Computed values

Q: What does HSEsol give for HfCo4Ge3 (I4/mmm, tetragonal) (remark: doubtful: it relaxed to a cell whose proportions differ from the given one's by over 8%)?
A: The magnetic moment is 0.48 μ_B/atom.